First-principles data

Sn$_2$GeSiC$_2$N$_8$ (#6)
functional: LDA
remark: doubtful: the cell and its end members may not have kept one structure
ΔE$_{mix}$ vs. Pm Sn$_2$GeSi$_3$N$_8$ and Pm Sn$_2$GeC$_3$N$_8$: 17.76 meV/atom